DFT results

| Crystal | Symmetry | Theory | Electron mean free path at 300 K [nm] |
|---|---|---|---|
| B₂BiHf₂ | P6̄m2 | phonons alone in PBEsol, at 300 K | 7.3 |
| Zr3Re2In | P4/mmm | phonons alone in PBEsol, at 300 K | 6.8 |
| CaHNiP | P4/nmm | phonons alone in PBEsol, at 300 K | 4.8 |
| O₂PdRh delafossite | - | phonons alone in PBEsol, at 300 K | 24.5 |
| Al₂Ge₂Mg | P3̄m1 | phonons alone in PBEsol, at 300 K | 6.7 |
| B₂C₂LiSc | P6̄m2 | phonons alone in PBEsol, at 300 K | 16.8 |
| L11 AgPt | R3̄m | phonons alone in PBEsol, at 300 K | 29.1 |
| tantalum carbide (TaC) | R3̄m | phonons alone in PBEsol, at 300 K | 3.4 |
| ClCu₂La₂ | P6̄m2 | phonons alone in PBEsol, at 300 K | 1.7 |
| BaCdSi | P6₃/mmc | phonons alone in PBEsol, at 300 K | 10.3 |
| In₂Sr | P6₃/mmc | phonons alone in PBEsol, at 300 K | 22.7 |
| BaIn₉Ir₂ | P6/mmm | phonons alone in PBEsol, at 300 K | 13.3 |
| Pd2HgZn | P4/mmm | phonons alone in PBEsol, at 300 K | 30.1 |
| In₂Lu | Cmmm | phonons alone in PBEsol, at 300 K | 10.0 |
| PaS | Fm3̄m | phonons alone in PBEsol, at 300 K | 8.7 |
| ε-HfH2 | I4/mmm | phonons alone in PBEsol, at 300 K | 16.9 |
| Lu4SnCN2 | P3m1 | phonons alone in PBEsol, at 300 K | 7.1 |
| LuAuGe | P63mc | phonons alone in PBEsol, at 300 K | 18.6 |
| ScRhH3 | Cmcm | phonons alone in PBEsol, at 300 K | 24.5 |
| Hf2SiAsTe2 | P-4m2 | phonons alone in PBEsol, at 300 K | 15.7 |
| Au₂ScSi₂Y | P6̄m2 | phonons alone in PBEsol, at 300 K | 20.1 |
| Sc2ON | P4/mmm | phonons alone in PBEsol, at 300 K | 10.4 |
| AcI₂La | P3̄m1 | phonons alone in PBEsol, at 300 K | 13.4 |
| B₂LaNi₂Ru | Cccm | phonons alone in PBEsol, at 300 K | 9.0 |